Simulation summary

r2SCAN+U predicts that MgMnSbO₆ (P3̄1c, #163) has a mean Bader basin volume (Mg) of 4.9 Å³, a mean Bader basin volume (Mn) of 6.5 Å³, a mean Bader basin volume (Sb) of 8.9 Å³ and a mean Bader basin volume (O) of 12.7 Å³. r2SCAN predicts that ScNi₂Sn₃ (I4/mmm, #139) has a colour CIELAB (L*) of 78, a colour CIELAB (a*) of 2, a colour CIELAB (b*) of 2 and a colour CIELAB (C*) of 3.